First-principles data

Task: estimate the r²SCAN+U result for Mn$_2$O$_8$SnSr$_2$ in C2/m.
Answer: Bader volume averaged over Sr sites 17.6 Å³, Bader volume averaged over Mn sites 7.0 Å³, Bader volume averaged over Sn sites 10.4 Å³ and Bader volume averaged over O sites 14.3 Å³

Task: estimate the DFT-r2SCAN result for IrRu$_5$Sc$_6$ in Immm.
Answer: Bader volume averaged over Sc sites 9.9 Å³, Bader volume averaged over Ru sites 22.3 Å³ and Bader volume averaged over Ir sites 24.8 Å³

Q: What does DFT-r2SCAN give for AuGeLi$_2$ in F-43m?
A: The Bader volume averaged over Li sites is 3.5 Å³, the Bader volume averaged over Au sites is 29.3 Å³ and the Bader volume averaged over Ge sites is 22.7 Å³.

Q: What does DFT-r2SCAN give for AsCrPd$_5$ in P4/mmm?
A: The Bader volume averaged over Cr sites is 11.1 Å³, the Bader volume averaged over Pd sites is 16.7 Å³ and the Bader volume averaged over As sites is 14.1 Å³.

Q: What does r²SCAN+rVV10 give for AsI$_2$PZn$_4$ in I-4?
A: The Bader volume averaged over Zn sites is 16.8 Å³, the Bader volume averaged over As sites is 29.9 Å³, the Bader volume averaged over P sites is 27.5 Å³ and the Bader volume averaged over I sites is 41.6 Å³.

Task: estimate the DFT-r2SCAN result for B$_5$Cu$_3$Pt$_9$ in P-62m.
Answer: Bader volume averaged over Pt sites 16.3 Å³, Bader volume averaged over Cu sites 10.5 Å³ and Bader volume averaged over B sites 6.2 Å³

Task: estimate the DFT-r2SCAN result for AlAuSm in Pnma.
Answer: Bader volume averaged over Sm sites 19.1 Å³, Bader volume averaged over Au sites 33.3 Å³ and Bader volume averaged over Al sites 12.3 Å³

Q: What does DFT-r2SCAN give for β-LiPb in Pm-3m?
A: The Bader volume averaged over Li sites is 4.0 Å³ and the Bader volume averaged over Pb sites is 40.4 Å³.

Q: What does r²SCAN+rVV10 give for KAgHgSe2 in C2/m?
A: The Bader volume averaged over K sites is 21.2 Å³, the Bader volume averaged over Ag sites is 21.7 Å³, the Bader volume averaged over Hg sites is 26.5 Å³ and the Bader volume averaged over Se sites is 34.3 Å³.

Q: What does DFT-r2SCAN give for Cu$_2$Ni$_4$Si$_7$ in C2/m?
A: The Bader volume averaged over Ni sites is 13.1 Å³, the Bader volume averaged over Cu sites is 13.3 Å³ and the Bader volume averaged over Si sites is 12.9 Å³.

Q: What does DFT-r2SCAN give for Cu$_5$Ge$_2$ in R3m?
A: The Bader volume averaged over Cu sites is 12.1 Å³ and the Bader volume averaged over Ge sites is 16.6 Å³.

Task: estimate the DFT-r2SCAN result for Ti3Ta2Rh in Cmmm.
Answer: Bader volume averaged over Ti sites 10.8 Å³, Bader volume averaged over Ta sites 22.0 Å³ and Bader volume averaged over Rh sites 21.7 Å³

Q: What does r²SCAN+U give for Sr3LaMn2Ti2O12 in P1?
A: The Bader volume averaged over Sr sites is 15.2 Å³, the Bader volume averaged over La sites is 17.2 Å³, the Bader volume averaged over Mn sites is 7.0 Å³, the Bader volume averaged over Ti sites is 6.6 Å³ and the Bader volume averaged over O sites is 12.1 Å³.

Q: What does DFT-r2SCAN give for Engel's salt (KMgH$_9$C$_2$O$_{10}$)?
A: The Bader volume averaged over K sites is 19.6 Å³, the Bader volume averaged over Mg sites is 4.6 Å³, the Bader volume averaged over H sites is 1.6 Å³, the Bader volume averaged over C sites is 3.4 Å³ and the Bader volume averaged over O sites is 16.3 Å³.

Task: estimate the DFT-r2SCAN result for CaGe$_2$Mg$_2$ in P4/nmm.
Answer: Bader volume averaged over Ca sites 16.1 Å³, Bader volume averaged over Mg sites 7.0 Å³ and Bader volume averaged over Ge sites 40.7 Å³

Q: What does DFT-r2SCAN give for PdPt$_3$Ti$_2$ in Cmmm?
A: The Bader volume averaged over Ti sites is 9.4 Å³, the Bader volume averaged over Pd sites is 15.2 Å³ and the Bader volume averaged over Pt sites is 18.9 Å³.

Task: estimate the r²SCAN+U result for MnO$_6$SnTe in P321.
Answer: Bader volume averaged over Mn sites 10.2 Å³, Bader volume averaged over Sn sites 10.1 Å³, Bader volume averaged over Te sites 8.4 Å³ and Bader volume averaged over O sites 13.2 Å³

Task: estimate the DFT-r2SCAN result for La2RuCuN in P4/mmm.
Answer: Bader volume averaged over La sites 22.4 Å³, Bader volume averaged over Ru sites 23.3 Å³, Bader volume averaged over Cu sites 24.9 Å³ and Bader volume averaged over N sites 11.1 Å³

Q: What does DFT-r2SCAN give for S$_3$ScU in Cmcm?
A: The Bader volume averaged over Sc sites is 10.1 Å³, the Bader volume averaged over U sites is 20.2 Å³ and the Bader volume averaged over S sites is 25.2 Å³.

Task: estimate the DFT-r2SCAN result for Ca$_2$NiPt$_4$Sb$_3$ in P-4m2.
Answer: Bader volume averaged over Ca sites 14.4 Å³, Bader volume averaged over Ni sites 14.7 Å³, Bader volume averaged over Pt sites 25.4 Å³ and Bader volume averaged over Sb sites 22.0 Å³

Q: What does DFT-r2SCAN give for CuLi$_5$S$_3$ in C2/c?
A: The Bader volume averaged over Li sites is 3.4 Å³, the Bader volume averaged over Cu sites is 15.5 Å³ and the Bader volume averaged over S sites is 33.8 Å³.

Task: estimate the DFT-r2SCAN result for GaTa$_6$W$_5$ in Immm.
Answer: Bader volume averaged over Ta sites 14.9 Å³, Bader volume averaged over W sites 19.1 Å³ and Bader volume averaged over Ga sites 15.9 Å³

Task: estimate the DFT-r2SCAN result for MnPdPtZn in I-4m2.
Answer: Bader volume averaged over Mn sites 10.3 Å³, Bader volume averaged over Pd sites 16.4 Å³, Bader volume averaged over Pt sites 19.7 Å³ and Bader volume averaged over Zn sites 11.0 Å³

Q: What does DFT-r2SCAN give for CoGaSc$_2$ in Fm-3m?
A: The Bader volume averaged over Sc sites is 11.5 Å³, the Bader volume averaged over Co sites is 21.9 Å³ and the Bader volume averaged over Ga sites is 24.8 Å³.